Simulation summary

At the r2SCAN+D3(BJ) level, monoclinic C7H8N4Te (P21, #4) ((010) plane strained biaxially by -3%) shows a theoretical band gap of 1.62 eV.
According to PET-OMat-S (machine-learned potential), trigonal Pt2Ni (P-3m1, #164) has a formation energy of -0.06 eV per atom.
At the HSE level, monoclinic Ga2SbAs (Cm, #8) (Cm-type order, 54% pairs of dissimilar atoms) shows a theoretical band gap of 0.25 eV. In the lab, GaAs0.5Sb0.5 (alloy, F-43m) shows a band gap of 0.81 eV.
At the HSE level, K4Au4SnSi (C2) shows a theoretical band gap of 0.00 eV.
At the GGA-PBEsol level, Zr2CoNiSi2 (R-3m) shows a volume of 16.4 Å³ per atom.
At the GGA-PBEsol level, monoclinic Sr2CaMgCu4As4 (C2/m, #12) shows a formation energy of -0.69 eV per atom.
According to HSE06+D3, cubic Kr (Fm-3m, #225) (at p = 4 GPa) (remark: doubtful) has a hole mass (harmonic mean over directions) of 1.159 m_e.
According to HSE, orthorhombic HfZrTa6Ge4 (Amm2, #38) has a theoretical band gap of 0.00 eV.